Simulation summary

Calculations on one CO2 molecule in densified amorphous SiO2 (at one cell's lowest site, centred 3.02 Å from the nearest atom of the undisturbed glass, closest contact O to O 2.68 Å, at rest) with r²SCAN+rVV10 (remark: the glass is a bond-switching model) yield a harmonic wavenumber of the guest with the glass held still (highest mode) of 2440 cm-1, a harmonic wavenumber of the guest with the glass held still (2nd highest mode) of 1370 cm-1, a harmonic wavenumber of the guest with the glass held still (3rd highest mode) of 620 cm-1, a harmonic wavenumber of the guest with the glass held still (4th highest mode) of 620 cm-1, a harmonic wavenumber of the guest with the glass held still (5th highest mode) of 170 cm-1 and a harmonic wavenumber of the guest with the glass held still (6th highest mode) of 160 cm-1.

Calculations on one CH4 molecule in organosilicate glass (SiCOH) with two methyl groups to three Si (modelled as Si27C18O45H54) (at one cell's lowest site, centred 2.68 Å from the nearest atom of the undisturbed glass, closest contact H to H 2.36 Å, at rest) with r²SCAN+rVV10 (remark: the glass is a bond-switching model) yield a harmonic wavenumber of the guest with the glass held still (13th highest mode) of 120 cm-1 and a harmonic wavenumber of the guest with the glass held still (14th highest mode) of 100 cm-1.